r²SCAN+rVV10 gives Sc-doped polar orthorhombic ZrO2 (Pca2₁) with Sc on 12.5% of cation sites and charge-compensating vacancies on 3.12% of O sites ((001) film at +2% biaxial strain, one quasi-random Zr28Sc4O62 cell, uniform polarization reversal through the tetragonal structure) (remark: not checked against measurements; the polar phase is strongly distorted; probably an upper bound; the tetragonal structure is distorted) a switching barrier E_b of 16.0 meV per formula unit. DFT (PBEsol) gives polar orthorhombic (Pca21) ZrO2 with N on 1.56% of the anion sites and F on 1.56% of the anion sites (stress-free, Zr32O62NF cell, uniform polarization reversal with the polar and spacer layers swapping roles) (remark: not checked against measurements) a switching barrier E_b of 54.0 meV per formula unit, an E_reversed − E_initial (dopants fixed in place) of 26.7 meV per formula unit and a ferroelectric polarization P_s along c, half of the total reversal 2P_s of 53.3 μC cm⁻². DFT (PBEsol) predicts that polar o-ZrO2 with 6.25% of the cations replaced by Sn ((111) film at 0% biaxial strain, one quasi-random Zr30Sn2O64 cell, uniform polarization reversal with the polar and spacer layers swapping roles) (remark: not checked against measurements) has a switching barrier E_b of 38.1 meV per formula unit, an E_reversed − E_initial (dopants fixed in place) of 0.0 meV per formula unit and a ferroelectric polarization P_s along c, half of the total reversal 2P_s of 52.5 μC cm⁻². r2SCAN meta-GGA gives polar o-Hf0.5Zr0.5O2 co-doped on the cation sublattice with Zn (3.12%) and W (3.12%) (stress-free, one quasi-random Hf15Zr15ZnWO64 cell, uniform polarization reversal with oxygen crossing the cation planes, through Pbcm) (remark: not checked against measurements) a switching barrier E_b of 157.4 meV per formula unit, an E_reversed − E_initial (dopants fixed in place) of 0.0 meV per formula unit and a ferroelectric polarization P_s along c, half of the total reversal 2P_s of 70.4 μC cm⁻². r2SCAN meta-GGA gives (B, La)-codoped w-AlN with B on 8.33% and La on 8.33% of cation sites (stress-free, one quasi-random Al40B4La4N48 cell, lowest unconstrained path found for polarization reversal in 48 formula units) (remark: not checked against measurements) a switching barrier E_b of 53.5 meV per formula unit. r²SCAN+rVV10 gives La-doped polar orthorhombic HfO2 (Pca2₁) with La on 6.25% of cation sites and charge-compensating vacancies on 1.56% of O sites ((111) film at -2% biaxial strain, one quasi-random Hf30La2O63 cell, lowest unconstrained path found for polarization reversal in 32 formula units) (remark: not checked against measurements) a switching barrier E_b of 45.5 meV per formula unit. DFT (PBEsol) gives (Be, Sn)-codoped w-AlN with Be on 16.7% and Sn on 16.7% of cation sites (stress-free, one quasi-random Al32Be8Sn8N48 cell, lowest unconstrained path found for polarization reversal in 48 formula units) (remark: not checked against measurements) a switching barrier E_b of 73.0 meV per formula unit. r2SCAN meta-GGA gives polar orthorhombic (Pca21) HfO2 with N on 3.12% of the anion sites and compensating vacancies on 1.56% of the O sites ((001) film at -2% biaxial strain, Hf32O61N2 cell, lowest unconstrained path found for polarization reversal in 32 formula units) (remark: not checked against measurements; the path passes a structure below both polar states) a switching barrier E_b of 42.5 meV per formula unit. HSE06 on r²SCAN+rVV10 geometries gives polar orthorhombic (Pca21) HfO2 with Tb on 12.5% of the cation sites and compensating vacancies on 3.12% of the O sites (stress-free, one quasi-random Hf28Tb4O62 cell, lowest unconstrained path found for polarization reversal in 32 formula units) (remark: not checked against measurements; its saddle is one of uniform reversal) a switching barrier E_b of 36.1 meV per formula unit. HSE06 on r²SCAN+rVV10 geometries predicts that (Zn, Zr)-codoped w-GaN with Zn on 8.33% and Zr on 8.33% of cation sites ((0001) film at -2% biaxial strain, one quasi-random Ga40Zn4Zr4N48 cell, uniform polarization reversal through the layered hexagonal structure) (remark: not checked against measurements) has a switching barrier E_b of 545.7 meV per formula unit. HSE06 on r²SCAN+rVV10 geometries gives Ga-doped polar orthorhombic Hf0.5Zr0.5O2 (Pca2₁) with Ga on 12.5% of cation sites and charge-compensating vacancies on 3.12% of O sites ((001) film at -2% biaxial strain, one quasi-random Hf14Zr14Ga4O62 cell, uniform polarization reversal through the tetragonal structure) (remark: not checked against measurements; the tetragonal structure is distorted) a switching barrier E_b of 101.5 meV per formula unit. HSE06 on r²SCAN+rVV10 geometries gives polar o-HfO2 co-doped on the cation sublattice with Sr (3.12%) and Ta (6.25%) (stress-free, one quasi-random Hf29Ta2SrO64 cell, lowest unconstrained path found for polarization reversal in 32 formula units) (remark: not checked against measurements) a switching barrier E_b of 67.7 meV per formula unit. r2SCAN meta-GGA gives (Zn, Ge)-codoped w-GaN with Zn on 8.33% and Ge on 8.33% of cation sites (stress-free, one quasi-random Ga40Zn4Ge4N48 cell, lowest unconstrained path found for polarization reversal in 48 formula units) (remark: not checked against measurements) a switching barrier E_b of 107.9 meV per formula unit. r2SCAN meta-GGA predicts that (Ca, Zr)-codoped w-AlN with Ca on 16.7% and Zr on 16.7% of cation sites ((0001) film at -2% biaxial strain, one quasi-random Al32Ca8Zr8N48 cell, uniform polarization reversal through the layered hexagonal structure) (remark: not checked against measurements) has a switching barrier E_b of 429.5 meV per formula unit, an E_reversed − E_initial (dopants fixed in place) of -14.7 meV per formula unit and a ferroelectric polarization P_s along c, half of the total reversal 2P_s of 122.4 μC cm⁻². DFT-LDA gives (Ca, Si)-codoped w-GaN with Ca on 8.33% and Si on 8.33% of cation sites ((0001) film at 0% biaxial strain, one quasi-random Ga40Ca4Si4N48 cell, uniform polarization reversal through the layered hexagonal structure) (remark: not checked against measurements) a switching barrier E_b of 536.5 meV per formula unit, an E_reversed − E_initial (dopants fixed in place) of 0.6 meV per formula unit and a ferroelectric polarization P_s along c, half of the total reversal 2P_s of 134.7 μC cm⁻². r2SCAN meta-GGA gives Sr-doped polar orthorhombic Hf0.5Zr0.5O2 (Pca2₁) with Sr on 3.12% of cation sites and charge-compensating vacancies on 1.56% of O sites ((001) film at 0% biaxial strain, one quasi-random Zr16Hf15SrO63 cell, lowest unconstrained path found for polarization reversal in 32 formula units) (remark: not checked against measurements) a switching barrier E_b of 35.5 meV per formula unit. DFT (PBEsol) predicts that polar orthorhombic (Pca21) ZrO2 with Sc on 3.12% of the cation sites and H on 1.56% of the anion sites (stress-free, one quasi-random Zr31ScO63H cell, lowest unconstrained path found for polarization reversal in 32 formula units) (remark: not checked against measurements; its saddle is one of uniform reversal) has a switching barrier E_b of 40.0 meV per formula unit. r2SCAN meta-GGA predicts that polar orthorhombic (Pca21) Hf0.5Zr0.5O2 with Y on 3.12% of the cation sites and H on 1.56% of the anion sites (stress-free, one quasi-random Zr16Hf15YO63H cell, uniform polarization reversal with the polar and spacer layers swapping roles) (remark: not checked against measurements; another path to the same state is lower) has a switching barrier E_b of 72.1 meV per formula unit. DFT-LDA gives polar orthorhombic (Pca21) ZrO2 with Ba on 3.12% of the cation sites and Ta on 6.25% of the cation sites (stress-free, one quasi-random Zr29Ta2BaO64 cell, uniform polarization reversal with oxygen crossing the cation planes, through Pbcm) (remark: not checked against measurements) a switching barrier E_b of 117.3 meV per formula unit, an E_reversed − E_initial (dopants fixed in place) of 0.7 meV per formula unit and a ferroelectric polarization P_s along c, half of the total reversal 2P_s of 65.5 μC cm⁻². DFT-LDA gives wurtzite AlN with Mg on 16.7% of the cation sites and Zr on 16.7% of the cation sites ((0001) film at 0% biaxial strain, one quasi-random Al32Mg8Zr8N48 cell, lowest unconstrained path found for polarization reversal in 48 formula units) (remark: not checked against measurements) a switching barrier E_b of 61.3 meV per formula unit. DFT (PBEsol) predicts that (Be, Ge)-codoped w-AlN with Be on 16.7% and Ge on 16.7% of cation sites (stress-free, one quasi-random Al32Be8Ge8N48 cell, uniform polarization reversal through the layered hexagonal structure) (remark: not checked against measurements) has a switching barrier E_b of 291.0 meV per formula unit, an E_reversed − E_initial (dopants fixed in place) of -0.1 meV per formula unit and a ferroelectric polarization P_s along c, half of the total reversal 2P_s of 139.6 μC cm⁻². r²SCAN+rVV10 predicts that Gd-doped polar orthorhombic HfO2 (Pca2₁) with Gd on 6.25% of cation sites and charge-compensating vacancies on 1.56% of O sites ((001) film at +1% biaxial strain, one quasi-random Hf30Gd2O63 cell, uniform polarization reversal through the tetragonal structure) (remark: not checked against measurements; the tetragonal structure is no minimum here, so the path may pass by others) has a switching barrier E_b of 73.4 meV per formula unit, an E_reversed − E_initial (dopants fixed in place) of 22.5 meV per formula unit and a ferroelectric polarization P_s along c, half of the total reversal 2P_s of 45.9 μC cm⁻². HSE06 on r²SCAN+rVV10 geometries predicts that Sc-doped polar orthorhombic HfO2 (Pca2₁) with Sc on 12.5% of cation sites and charge-compensating vacancies on 3.12% of O sites ((001) film at -2% biaxial strain, one quasi-random Hf28Sc4O62 cell, lowest unconstrained path found for polarization reversal in 32 formula units) (remark: not checked against measurements; the path passes a structure below both polar states) has a switching barrier E_b of 26.3 meV per formula unit. HSE06 on r²SCAN+rVV10 geometries gives polar o-ZrO2 co-doped on the cation sublattice with Y (6.25%) and Mo (3.12%) (stress-free, one quasi-random Zr29Y2MoO64 cell, uniform polarization reversal through the tetragonal structure) (remark: not checked against measurements) a switching barrier E_b of 23.1 meV per formula unit.